DFT results

According to DFT-HSE06, epsilon1-Cu3Ge has an average DOS within approximately ±0.2 eV of the Fermi level of 0.218 states/eV per atom.

At the DFT-HSE06 level, RbNa2AcI6 (R3) shows a computed largest spacing between adjacent energy levels near the Fermi level of 4.918 eV and a computed energy gap between occupied and unoccupied states of 4.918 eV.

According to DFT-PBEsol, a film, in (110) orientation, of Zr4N (~11 Å thick, outermost Zr replaced by Ti) has a magnetic moment per atom of 0.19 μB per atom.

According to DD-r2SCANH, As3SeS2Cl3 (R3) has a computed band-gap energy of 1.94 eV.

According to DFT-r2SCAN, In-site Mg (Mg_In) in In2SbBi (P-4m2) (1 of 16 replaced) (remark: doubtful) has a substitution energy of -0.06 eV.

At the DFT (LDA) level, Mn-site Pb (Pb_Mn) (site 2 of 2) in Mn3CrS6 (R-3) (1 of 9 replaced) (remark: doubtful: it includes the strain energy of another functional's geometry) shows a substitution energy of 1.92 eV.

At the DFT (LDA) level, Fe2VS4 (Pm) shows a computed band-gap energy of 0.00 eV.

According to r2SCAN+D3(BJ), CaBiBS4 (P-1) has an a-axis lattice constant of 6.142 Å, a unit-cell edge length b of 7.141 Å and a unit-cell edge length c of 8.507 Å.